Calculated properties

* amorphous In-Ga-O (In:Ga = 3:1) containing one interstitial O2 molecule, at a site beside a void where it rests at charge 0 as a triplet O2 molecule, with O bonded to In at 2.36 Å, and O bonded to In at 2.50 Å, Fermi level at the conduction band minimum, against O2 gas: HSE06 hybrid DFT (remark: a learned potential made the glass; not checked against measurements, and a related check on crystals missed; without dispersion; one site in one model; includes a lasting rearrangement of the glass) E_form, charge state -1 0.36 eV, E_form, charge state -2 0.08 eV
* OH-terminated anatase TiO2(001) with 4.7 terminal OH groups per nm², reaction O-H* + TiCp2Me2 → O-Ti(C5H5)2Me* + CH4 (first ligand exchange), 1.28 nm² cell: ωB97M-V//r2SCAN+rVV10 (remark: not checked against measurements) pre-reaction adsorption energy, negative when bound -0.80 eV, reaction energy after desorption of the gaseous product, relative to the separated reactants -2.31 eV, reaction energy from separated reactants to adsorbed products, before desorption -2.53 eV, E_des (product) 0.22 eV
* Cl/Si0.5Ge0.5(100)-(2×1) at a coverage of one Cl on each dimer atom, etch step H(g) → H (on the site's neighbour Si), with none of the surface's bonds parted (the first reaction of H• near the Si-Si back bond of (*Si)2SiCl2; once the site has reacted with 1 Cl2), near the site: one Si that starts bonded to Si at 2.33, Si at 2.35, Si at 2.35 and Ge at 2.41 Å, 1.22 nm² cell: HSE06-D3(BJ)//r2SCAN+rVV10 with a ωB97M-V cluster correction (remark: not checked against measurements; includes the strain of a crowded layer; one random arrangement of the alloy) initial-state adsorption energy Ead (negative for binding) -0.02 eV
* gaseous SiH2(NEt2), name: (diethylamido)dihydridosilicon: binary-encounter-Bethe (BEB) theory on G0W0 levels//ωB97X-D3(BJ) (remark: not checked against measurements) Maxwellian electron-impact ionization rate coefficient at Te = 2 eV 7.7e-16 m³/s, Maxwellian electron-impact ionization rate coefficient at Te = 3 eV 4.8e-15 m³/s, Maxwellian electron-impact ionization rate coefficient at Te = 5 eV 2.8e-14 m³/s, Maxwellian electron-impact ionization rate coefficient at Te = 10 eV 1.4e-13 m³/s
* oxygen vacancy in amorphous indium–silicon–zinc oxide (In:Si:Zn atomic ratio 3:1:2), mean over 3 sites with 2 In + 2 Zn around the O site, Fermi level at the conduction band minimum, against ½O2: HSE06 hybrid DFT (remark: a learned potential made the glass; not checked against measurements) E_form, charge state +2 2.80 eV
* third transition state in the aqueous cleavage of the Ti-O bond of TiF3-OSi(OH)3 (a cluster model of a silicate of Ti) by HF with H3O⁺, 3 further explicit waters, etchant at 1 mol/L, its parts already together, a path on which the metal first binds the new group; at this point: Ti-O breaks: ωB97M-V/SMD//B3LYP-D4 bond order (Wiberg) of the Ti–O linkage to the departing fragment 0.03, intrinsic atomic orbital (IAO) charge on the Ti center 1.71 e, IAO charge on the leaving O -0.91 e
* HCOOH* dissociating to HCO* + OH* on Ir(111) carrying 1.9 preadsorbed (EtCp) per square nanometre, 1.61 nm² cell: harmonic transition-state theory on r2SCAN+rVV10//rev-vdW-DF2 (remark: the same calculation in rev-vdW-DF2 missed its lab check on clean surfaces' barriers) log10 of the forward rate constant in s⁻¹ at 200 °C 9.4, log10 of the forward rate constant in s⁻¹ at 300 °C 9.5, log10 of the forward rate constant in s⁻¹ at 400 °C 9.6, log10 of the backward rate constant in site⁻¹ s⁻¹ at 300 °C and unit coverages 8.9
* elementary step CH3CH(CH3)OH* → CH3CH(CH2)OH* + H* on O-covered Ru(0001) with 9.8 preadsorbed O atoms per nm², 1.02 nm² cell: harmonic transition-state theory on rev-vdW-DF2 (remark: this method missed its lab check on clean surfaces' barriers; the barrier may be too high, as the path starts above the reactants' lowest state; any barrier to entering the layer is left out; may be too fast, as any rise to the separated fragments isn't counted) log10 of the reactive sticking coefficient at 300 °C, neglecting site blocking by the layer -2.3
* MoSi2 in I4/mmm, dissolved Pd, rich limits set by the pure elements or spontaneous vacancies, ignoring other compounds: PBEsol on r2SCAN geometries (remark: the same calculation in r2SCAN missed its lab check; may not be converged with the cell's size; this route is in doubt) Q (V_Mo mechanism, equilibrium, Mo-rich, from the most stable site) 10.53 eV, activation energy for Si-vacancy-mediated diffusion at equilibrium under Mo-rich conditions, referenced to the most stable site 2.53 eV, activation energy for Mo-vacancy-mediated diffusion at equilibrium under Si-rich conditions, referenced to the most stable site 7.96 eV, Q (V_Si mechanism, equilibrium, Si-rich, from the most stable site) 5.37 eV
* RuTi in Pm-3m, Zr_Ti center: r2SCAN meta-GGA (remark: not checked against measurements) solution energy of Zr relative to bulk Zr and bulk Ti 0.64 eV
* the gas-phase insertion ScCp2Cl + SiCl2 → Sc(SiCl3)Cp2: PBE0-D3(BJ)//ωB97X-D3(BJ) (remark: the same calculation in ωB97M-V missed its lab check on transition metals' reaction enthalpies; the bond is only partly broken in the product) ΔH_rxn at 298 K -122.6 kJ/mol
* loss of one H atom from adsorbed Hf(NH3)I4 to the Hf/N-terminated HfN(100) surface, leaving Hf(NH2)I4* and H*: RPBE//rev-vdW-DF2 (remark: this method puts whole depositions too far uphill) reaction energy relative to isolated adsorbed species, without coadsorbate interactions -0.61 eV
* amorphous Hf2Si2O5N2, reaction Hf-O + NH3 → Hf-NH2 + H-O of one molecule with one Hf-O bond, lowest found in a search over such bonds: r2SCAN on r2SCAN+rVV10 geometries (remark: the same calculation in r2SCAN+rVV10 missed its lab check on reaction energies; a learned potential made the glass; the search is unsure in glasses with a metal; the attacked bond doesn't fully break) reaction energy ΔE referenced to the isolated molecule and the bare glass, negative if favorable -1.25 eV
* o-HfO2 in Pca21, Mg_Hf-Ta_Hf associate, charge -2, spin 1/2, about C1 symmetry, nucleus: O with 1 Ta at 2.03 Å and 2 Hf at 2.11 to 2.15 Å, 2.03 Å from the atom with the most spin: r2SCAN on HSE06 geometries (remark: the electron may be partly the host's own) CQ(¹⁷O) 2.34 MHz, atomic spin population (Voronoi partitioning) 0.044 electrons
* w-AlN, B_Al-Sc_Al associate, charge +1, spin 1/2, about Cs symmetry, nucleus: Sc with 4 N at 2.03 to 2.12 Å, part of the defect, 3.01 Å from the atom with the most spin: r2SCAN on HSE06 geometries atomic spin population (Voronoi partitioning) -0.001 electrons
* loss of one H atom from adsorbed RuH(PF3) to the Al/Ru-terminated RuAl(110) surface, leaving Ru(PF3)* and H*: RPBE//rev-vdW-DF2 (remark: a ligand is bound by another atom than usual; the barrier may be far too high, as the path may not begin at the reactant's lowest pose) barrier height from the adsorbed reactant to the transition state 0.44 eV